First-principles data

r2SCAN with HSE06 band edges predicts that oxygen-site fluorine in tetragonal AgLaOTe (P4/nmm, no. 129) (in the growth limit that most favours this defect) has a defect formation enthalpy with the Fermi energy at midgap of 0.53 eV. r2SCAN with HSE06 band edges gives antisite calcium on the gallium sublattice in orthorhombic calcium thiogallate (CaGa$_2$S$_4$) (Fddd, no. 70) (32h position, fractional coordinates 0.09, 0.3, 0.25, optimal growth conditions for forming this defect) (remark: further charges may be stable) a defect formation enthalpy with the Fermi energy at midgap of 1.33 eV. r2SCAN with HSE06 band edges gives aluminum-site magnesium in tetragonal AlInCu$_2$S$_4$ (I-4, no. 82) (in the growth limit that most favours this defect) a defect formation enthalpy with the Fermi energy at midgap of 0.22 eV. r2SCAN with HSE06 band edges predicts that interstitial O in SrCrO4 (I41/a) (in the growth that favours it most) (remark: further charges may be stable) has a defect formation enthalpy with the Fermi energy at midgap of 2.74 eV. r2SCAN+rVV10 with HSE06 band edges predicts that S vacancy in Sb16Se21S3 (P-1) (site 2i at 0.12 0.81 0.3, in the growth that favours it most) (remark: further charges may be stable) has a defect formation enthalpy with the Fermi energy at midgap of 0.94 eV. r2SCAN with HSE06 band edges gives oxygen-site fluorine in monoclinic barium tellurite (BaTeO$_3$) (P2$_1$/m, no. 11) (Wyckoff position 2e (0.85, 0.25, 0.89), at the chemical potential limit most favorable to the defect) a defect formation enthalpy with the Fermi energy at midgap of 0.53 eV. r2SCAN with HSE06 band edges predicts that the selenium vacancy in rhombohedral Zn$_4$Se$_3$S (R3m, no. 160) (Wyckoff 3a (0, 0, 0.81), at the chemical potential limit that most favors the defect) (remark: further charges may be stable) has a defect formation enthalpy with the Fermi energy at midgap of 2.06 eV. r2SCAN with HSE06 band edges gives antisite magnesium on the cadmium sublattice in tetragonal CdMg$_4$S$_5$ (I-4m2, no. 119) (in the growth limit that most favours this defect) a defect formation enthalpy with the Fermi energy at midgap of 0.00 eV. r2SCAN+rVV10 with HSE06 band edges predicts that lanthanum-site magnesium in monoclinic Bi$_3$LaSe$_6$ (P2$_1$/m, no. 11) (in the growth limit that most favours this defect) has a defect formation enthalpy with the Fermi energy at midgap of 1.02 eV. r2SCAN+rVV10 with HSE06 band edges predicts that Sn on In's site in Cs2RbInP2 (Ibam) (in the growth that favours it most) (remark: further charges may be stable) has a defect formation enthalpy with the Fermi energy at midgap of 0.08 eV. r2SCAN with HSE06 band edges predicts that C on N's site in MgGeN2 (I-42d) (in equilibrium with the phases into which the crystal would decompose) has a defect formation enthalpy with the Fermi energy at midgap of 2.92 eV. r2SCAN with HSE06 band edges gives N on Se's site in Zn2SeS (R3m) (in the growth that favours it most) a defect formation enthalpy with the Fermi energy at midgap of 1.46 eV. r2SCAN with HSE06 band edges gives antisite silver on the calcium sublattice in hexagonal AgCaP (P-62m, no. 189) (in the growth limit that most favours this defect) a defect formation enthalpy with the Fermi energy at midgap of 0.78 eV. r2SCAN+rVV10 with HSE06 band edges gives the oxygen vacancy in triclinic C$_3$H$_{12}$NNaO$_8$P$_2$ (P-1, no. 2) (2i site, fractional coordinates 0.4, 0.34, 0.58, in equilibrium with the competing phases the host would decompose into) (remark: further charges may be stable) a defect formation enthalpy with the Fermi energy at midgap of 1.15 eV. r2SCAN with HSE06 band edges gives the oxygen vacancy in Ruddlesden-Popper Al$_2$La$_2$SrO$_7$ (I4/mmm, no. 139) (2b lattice site, (x, y, z) = (0, 0, 0.5), growth limit where this defect forms most easily) (remark: further charges may be stable) a defect formation enthalpy with the Fermi energy at midgap of -1.88 eV. r2SCAN with HSE06 band edges predicts that erbium-site samarium in orthorhombic CuErS$_2$ (Pnma, no. 62) (in the growth limit that most favours this defect) has a defect formation enthalpy with the Fermi energy at midgap of 0.22 eV. r2SCAN with HSE06 band edges gives the tellurium vacancy in wurtzite beryllium telluride (P6$_3$mc, no. 186) (in the growth limit that most favours this defect) (remark: further charges may be stable) a defect formation enthalpy with the Fermi energy at midgap of 3.90 eV. r2SCAN with HSE06 band edges predicts that N on O's site in scheelite-type ScVO4 (I41/a) (in the growth that favours it most) (remark: further charges may be stable) has a defect formation enthalpy with the Fermi energy at midgap of 3.55 eV. r2SCAN with HSE06 band edges predicts that interstitial tin in tetragonal Sn$_2$TiO$_4$ (P4$_2$/mbc, no. 135) (in the growth limit that most favours this defect) (remark: further charges may be stable) has a defect formation enthalpy with the Fermi energy at midgap of 2.81 eV. r2SCAN+rVV10 with HSE06 band edges gives P on As's site in In8As7P (F-43m) (site 4a at 0 0 0, in the growth that favours it most) a defect formation enthalpy with the Fermi energy at midgap of 0.01 eV. r2SCAN with HSE06 band edges gives antisite zinc on the lithium sublattice in monoclinic Zn$_2$Li$_3$SbO$_6$ (C2/m, no. 12) (4g site at (0, 0.33, 0), under growth conditions most favorable to the defect) (remark: further charges may be stable) a defect formation enthalpy with the Fermi energy at midgap of -0.01 eV. r2SCAN with HSE06 band edges predicts that Cu on Mg's site in Mg3As2 (Ia-3) (in the growth that favours it most) (remark: further charges may be stable) has a defect formation enthalpy with the Fermi energy at midgap of 0.98 eV. r2SCAN with HSE06 band edges predicts that the nitrogen vacancy in monoclinic yttrium carbodiimide (Y$_2$(CN$_2$)$_3$) (C2/m, no. 12) (4i site, fractional coordinates 0.31, 0, 0.67, in equilibrium with the competing phases the host would decompose into) (remark: further charges may be stable) has a defect formation enthalpy with the Fermi energy at midgap of 1.49 eV. r2SCAN with HSE06 band edges predicts that Mg on Li's site in Li4WO5 (P-1) (site 1a at 0 0 0, in the growth that favours it most) (remark: further charges may be stable) has a defect formation enthalpy with the Fermi energy at midgap of -1.13 eV.